DFT results

Within HSE06 ΔSCF on r²SCAN+rVV10 geometries, a surface Hf atom (bonded to 6 O, and to N of the adsorbate; 1.6 Å below the adsorbate-free surface's top heavy atom) beside the adsorbed product of the step O-Ta(NMe2)4* + H2O → O-Ta(NMe2)3(OH)* + HNMe2 (earlier: Ta(NMe2)5 binds at O-H and loses NMe2 as HNMe2) on hydroxylated m-HfO2(-111) slab with 2.3 singly coordinated and 2.3 bridge-bonded OH groups per nm² of surface (θ = 0.76 nm⁻²) (remark: its lab check passed, but had no case like this; its calibration, in a metal, may not carry over; the product may have lower forms; less sure for a transition metal in a compound) is found to have a Hf 4f7/2 binding energy (referenced to the vacuum level of the adsorbate-free surface, calibrated to one measured line) of 21.22 eV.
A Hf atom (bonded to 3 N and 5 C) of intact adsorbed HfCp(NMe2)3 on pristine NiSi(010) in the Pnma setting with b as the smallest lattice parameter (θ = 0.44 nm⁻²) was studied in r²SCAN ΔSCF on r²SCAN+rVV10 geometries (remark: its lab check passed, but had no case like this; the thin slab distorts; the surface is metastable, as it has a lower form; its calibration, in a metal, may not carry over; less sure for a transition metal in a compound), where its Hf 4f7/2 binding energy (referenced to the Fermi level, calibrated to one measured line) equals 16.19 eV.